Calculations on Cu3Ag2Al4 in Imm2 with DFT (PBEsol) yield a calculated band gap of 0.00 eV.

Calculations on the SrCrMn₂F₈(100) surface in Cmmm, no. 65 (10.5 Å thick) with PBEsol+DMFT (remark: not the ground state) yield a largest lasting moment of a d shell in the paramagnet of 4.926 μB and a largest instantaneous moment of a d shell of 4.934 μB.

With r2SCAN meta-GGA, we obtain for the ordered Hg₀.₇₅Zn₀.₂₅Te(100) surface in I-42m, no. 121 (16.0 Å thick) an electron affinity of 4.33 eV.

With DFT (PBEsol), we obtain for Ir₂InO₆ in P-31m, no. 162 (remark: doubtful: the cell is unstable against strain in DFT) an elastic constant C11 of 77.99 GPa, an elastic constant C12 of 299.8 GPa, an elastic constant C13 of 143.4 GPa, an elastic constant C33 of 171.6 GPa and an elastic constant C44 of 76.33 GPa.